Simulation summary

With ωB97M-V//ωB97X-D3(BJ), we obtain for the gas-phase dissociative electron attachment e⁻ + SiH3(OAc) → SiH3⁻ + OAc (remark: not checked against measurements) a 0 K thermochemical limit for the reaction of 3.51 eV.
Calculations on a Ga atom (bonded to 5 O at 1.83 to 1.98 Å) in Ga2O3 in the amorphous phase (defect-free, melt-quenched sample 1) with r2SCAN with semicore states (remark: such values missed their lab check; a learned potential made the glass; the sign means little, as η is near 1) yield a ⁷¹Ga quadrupole coupling constant (C_Q) of 18.5 MHz.
Calculations on rock salt Al0.67Sc0.33N with Ti on 2.08% of the cation sites and C on 2.08% of the anion sites (stress-free, one quasi-random Al31Sc16TiCN47 cell) with r2SCAN+rVV10 yield an average Bader charge of Al of 2.52 e, an average Bader charge of Sc of 1.89 e, an average Bader charge of Ti of 2.00 e, an average Bader charge of N of -2.29 e and an average Bader charge of C of -2.58 e.
With optB88-vdW//rev-vdW-DF2, we obtain for the reaction Cu(dmap)2* + H* → Cu(dmap)* + Hdmap* on Cu(111) (Hdmap: 1-dimethylamino-2-propanol, dmap: 1-dimethylamino-2-propoxide) (remark: this method puts whole depositions too far uphill) a ΔE_rxn (species adsorbed separately) of -0.13 eV.
With LC-ωPBE-D3(BJ)/SMD//B3LYP-D4, we obtain for the cleavage of the Ge-H bond in Ge(GeH3)3-H (Ge cluster model) by aqueous OH⁻ (3 extra explicit H2O, [etchant] = 1 M, direct route, no adduct) (remark: this method missed its lab check; rough, as its top isn't a saddle; ωB97M-V's barriers for Ge and SiGe are far above those from measured etch rates) a largest free energy barrier at 25 °C measured from the reactants or any preceding minimum of 136.2 kJ/mol and a log10 of the reaction rate per bond in 1/s from the Eyring equation at 25 °C with 1 M etchant of -11.1.
With ωB97M-V/SMD//B3LYP-D4, we obtain for Si-C bond oxidation by H2O2(aq) (low-k organosilicate, cluster model SiF3-CH3) (3 additional explicit water molecules, 1 M etchant, stepwise oxidation) (remark: this method missed its lab check; probably too high, as this functional overestimates saddles with a long O-O bond) a Gibbs energy of the second transition state relative to the separated reactants (C-O forms, Si-C breaks and O-O breaks, 25 °C) of 141.1 kJ/mol.
Calculations on interstitial carbon near the 4H-SiC(1-100)/SiO2 interface (1.1 Å into the amorphous SiO2 from interface 1, bonded to 1 C + 1 O at charge +2, bonded to 1 O + 2 Si at charge -2) with TASK (remark: one site in one model; includes a wider rearrangement of the stack; the defect moves or rebonds away from this site; the same calculation in HSE06 missed its lab check) yield an E_t − E_v (+2/+1), 4H-SiC of 0.74 eV.
Calculations on gaseous Pd(PF3)⁺ (doublet, cation of: (trifluorophosphine)palladium) with ωB97X-D3(BJ) yield a R_Pd–P of 2.245 Å.